{"formula": "Ca₃RhSi₃ (calcium rhodium silicide)", "sg": "Cmcm, No. 63", "xc": "r2SCAN", "volume-specific absorption cross-section σ_abs/V of a small sphere in H₂O (400–700 nm) [μm²/μm³]": 19, "volume-specific absorption cross-section σ_abs/V of a small sphere in H₂O (700–1350 nm) [μm²/μm³]": 5.4}